Compound  Method  Result
WSi2(001)/ThRh3(100) junction  r²SCAN+rVV10  work of separation 5.50 J/m²; shortest distance across 2.23 Å; contact potential -0.29 eV
hexagonal YSi2(10-11)/Ta2O5(100) junction  r²SCAN+rVV10  shortest distance across 2.30 Å; interface dipole -0.37 eV
GaN(10−10) (wurtzite type)/Pt3Sn(111) interface  r²SCAN+rVV10 with HSE06 band edges  electron barrier 1.73 eV
HfO2(100) (polar orthorhombic hafnia structure)/Sb(0001) interface  r²SCAN+rVV10 with HSE06 band edges  electron barrier 2.58 eV